DFT results

When Pd$_{2}$In$_{3}$ [P$\bar{3}$m1] ([11$\bar{2}$0] axis strained uniaxially by -2%) is calculated with DFT-PBEsol, the density of states within about 0.2 eV of the Fermi energy is 0.290 states/eV per atom and the stress along the uniaxial loading direction (positive for tension) is -1.983 GPa.

We ran DFT-HSE06 on ScRhNiIn [F-43m] and found that its density of states within about 0.2 eV of the Fermi energy is 0.585 states/eV per atom, its ⟨v$_{F}$⟩ is 5.258 10⁵ m/s, its c$_{11}$ is 108.8 GPa, its c$_{12}$ is 161.1 GPa and its c$_{44}$ is 74.35 GPa.

We ran TASK on Sb$_{3}$Al$_{2}$N$_{5}$ [I$\bar{4}$m2] (in the unit cell of In$_{3}$Al$_{2}$N$_{5}$) and found that its density of states within about 0.2 eV of the Fermi energy is 0.328 states/eV per atom.

We ran r²SCAN+D3(BJ) on 2H-TaS2 [P63/mmc] (+3% uniaxial strain along [11-20]) and found that its density of states within about 0.2 eV of the Fermi energy is 0.768 states/eV per atom, its E$_{strained}$ − E$_{unstrained}$ is 9.152 meV per atom and its stress along the uniaxial loading direction (positive for tension) is 5.058 GPa.

When LaCuAs [P6$_{3}$/mmc] (in the unit cell of LaAgAs) is calculated with DFT-r2SCAN, the density of states within about 0.2 eV of the Fermi energy is 0.911 states/eV per atom.

We ran TPSS on Ba2LaZrO6 [C2/m] (-0.8% uniaxial strain along [010]) and found that its density of states within about 0.2 eV of the Fermi energy is 1.061 states/eV per atom.

We ran DFT-PBEsol on ZrPd$_{3}$Au$_{2}$ [Cmmm] (+1% (001) biaxial strain) and found that its density of states within about 0.2 eV of the Fermi energy is 0.350 states/eV per atom, its E$_{strained}$ − E$_{unstrained}$ is 2.097 meV per atom and its average in-plane normal stress (+ tensile, − compressive) is 2.055 GPa.

We ran optB86b-vdW on Ga$_{2}$Sb [P6$_{3}$/mmc] ([0001] axis strained uniaxially by +1.2%) and found that its density of states within about 0.2 eV of the Fermi energy is 0.413 states/eV per atom.

We ran DFT (LDA) on BaPtCuGe$_{2}$ [I$\bar{4}$m2] and found that its density of states within about 0.2 eV of the Fermi energy is 0.575 states/eV per atom.

We ran DFT-HSE06 on ReB2-type RuB$_{2}$ and found that its density of states within about 0.2 eV of the Fermi energy is 0.199 states/eV per atom.

We ran r²SCAN+SOC on CaLa$_{2}$Ir [R3m] (at 4 GPa) and found that its density of states within about 0.2 eV of the Fermi energy is 1.070 states/eV per atom and its ⟨v$_{F}$⟩ is 2.880 10⁵ m/s.

When Ga4NAs3 [Amm2] is calculated with DFT-r2SCAN, the density of states within about 0.2 eV of the Fermi energy is 0.099 states/eV per atom.

When NiAsTe [Pmn2$_{1}$] is calculated with DFT-HSE06, the density of states within about 0.2 eV of the Fermi energy is 0.425 states/eV per atom, the G$_{H}$ is 45.79 GPa, the E$_{Hill}$ is 119.4 GPa, the Hill-averaged Poisson ratio is 0.303, the polycrystalline longitudinal sound velocity is 4.631 km/s and the isotropic aggregate V$_{S}$ is 2.461 km/s.

We ran DFT-r2SCAN on ZrVNiSi$_{3}$ [Amm2] and found that its density of states within about 0.2 eV of the Fermi energy is 0.676 states/eV per atom.

We ran MS2 on SrTa$_{2}$Pt$_{2}$ [I4/mmm] and found that its density of states within about 0.2 eV of the Fermi energy is 0.714 states/eV per atom.

When Rh$_{3}$Sn [I4/mmm] is calculated with rSCAN, the density of states within about 0.2 eV of the Fermi energy is 1.271 states/eV per atom, the ⟨v$_{F}$⟩ is 2.147 10⁵ m/s and the structural energy difference relative to the P63/mmc form is 3.51 meV per atom.

When Ti$_{3}$Zn$_{2}$Si [P4/mmm] is calculated with DFT-PBEsol, the density of states within about 0.2 eV of the Fermi energy is 0.912 states/eV per atom, the directionally averaged bare plasma frequency is 4.310 eV, the intraband plasma energy for polarisation parallel to the basal plane is 4.965 eV, the c-axis Drude plasma frequency is 2.538 eV, the direction-averaged ρλ is 9.800 10⁻¹⁶ Ω m² and the resistivity–mean free path product in the basal plane is 7.320 10⁻¹⁶ Ω m².

We ran OFR2 on ZrRuZn$_{2}$ [P4/mmm] (in the unit cell of ZrRuAu$_{2}$) and found that its density of states within about 0.2 eV of the Fermi energy is 0.697 states/eV per atom.

We ran PBEsol+SOC on Sr$_{2}$FeTaO$_{6}$ [Fm$\bar{3}$m] (remark: not the ground state) and found that its density of states within about 0.2 eV of the Fermi energy is 0.189 states/eV per atom, its max. atomic spin moment m$_{s}$ is 3.899 μB and its maximum absolute local orbital moment is 0.031 μB.

When NbRh [Pm$\bar{3}$m] is calculated with DFT-HSE06, the density of states within about 0.2 eV of the Fermi energy is 1.311 states/eV per atom and the ⟨v$_{F}$⟩ is 5.021 10⁵ m/s.

We ran r²SCAN+rVV10 on ordered SnHgS$_{0.5}$TeSe$_{0.5}$ [Pm] and found that its density of states within about 0.2 eV of the Fermi energy is 0.307 states/eV per atom.

When CoSn$_{2}$ [I4/mcm] ([110] axis strained uniaxially by +3%) is calculated with DFT-r2SCAN, the density of states within about 0.2 eV of the Fermi energy is 0.450 states/eV per atom, the E$_{strained}$ − E$_{unstrained}$ is 8.914 meV per atom and the stress along the uniaxial loading direction (positive for tension) is 5.164 GPa.

We ran WC on HfRu$_{2}$B$_{2}$ [I4/mmm] (at 4 GPa) and found that its density of states within about 0.2 eV of the Fermi energy is 0.597 states/eV per atom.

We ran MS-PBEl on Pd$_{5}$AgSi [P4/mmm] and found that its density of states within about 0.2 eV of the Fermi energy is 0.473 states/eV per atom.

When Ti$_{3}$VC$_{3}$N [Amm2] is calculated with OFR2, the density of states within about 0.2 eV of the Fermi energy is 0.376 states/eV per atom.

When TaPt$_{2}$ [Cmcm] is calculated with DFT-r2SCAN, the density of states within about 0.2 eV of the Fermi energy is 0.357 states/eV per atom.

When CsNaHgF$_{6}$ [P312] is calculated with r²SCAN+SOC, the density of states within about 0.2 eV of the Fermi energy is 1.210 states/eV per atom.

When CaZnGa2Al [I-4m2] is calculated with BLYP, the density of states within about 0.2 eV of the Fermi energy is 0.236 states/eV per atom.

We ran AM05 on Ba$_{2}$Ag$_{3}$Ga [Pmm2] and found that its density of states within about 0.2 eV of the Fermi energy is 0.591 states/eV per atom.

We ran r²SCAN+SOC on Pd$_{2}$AgSn$_{2}$ [P$\bar{3}$m1] and found that its density of states within about 0.2 eV of the Fermi energy is 0.289 states/eV per atom.

When 2H-VSe$_{2}$ is calculated with DFT-PBEsol, the density of states within about 0.2 eV of the Fermi energy is 0.432 states/eV per atom, the spin polarization ratio near the Fermi energy is -31.35 % and the max. atomic spin moment m$_{s}$ is 0.794 μB.

When NbS$_{2}$ [R$\bar{3}$m] is calculated with DFT-HSE06, the density of states within about 0.2 eV of the Fermi energy is 0.476 states/eV per atom and the ⟨v$_{F}$⟩ is 5.720 10⁵ m/s.